According to rev-vdW-DF2, CH2C(O)CHCCHC/Ru(0001) (remark: this method missed its lab check) has a formation energy (gas-phase references: CH4, H2O, H2) of 5.16 eV.
At the rev-vdW-DF2 level, Mo(C2H5)F4/Mo(110) (remark: this method missed its lab check; some starts fell apart, so it may be short-lived) shows a reaction energy to form it from solid molybdenum and gaseous CH4, HF and H2 of -2.81 eV.
According to DD-PBE0, Cl on O's site in amorphous InGaZnO4 of low density (5.24 g/cm³) (at an O site originally bonded to Ga at 1.82 Å, In at 2.15 Å, In at 2.19 Å, Fermi level at the conduction band minimum, against ½Cl2 and ½O2) (remark: a learned potential made the glass; not checked against measurements; one site in one model) has a formation energy of the defect in the +1 charge state of 1.91 eV.
At the r²SCAN+rVV10//rev-vdW-DF2 level, RhOCp adsorbed on Rh(211) (remark: the same calculation in rev-vdW-DF2 missed its lab check; a bond is so stretched that an adsorbate may be little more than its pieces; the slab's lower magnetic state isn't used) shows a reaction energy to form it from solid rhodium and gaseous CH4, H2O and H2 of 4.26 eV.